Calculated properties

Formula	Space group	System	Functional	Calculated smallest direct gap [eV]	observed
carborundum	P3m1	ε_[11̄00] = +1%, uniaxial	GFN1-xTB (tight binding)	2.149	unstrained SiC (cubic, F-43m): smallest direct gap 6.0 eV (300 K)